Calculated properties

Ag2CaSiSSe3 [Cm]
functional: PBEsol
average distance from the Ca site to its 4 nearest neighbors: 2.885 angstrom

Cu2CaGeS2Se2 [C2]
functional: HSE06
average distance from the Ca site to its 4 nearest neighbors: 2.814 angstrom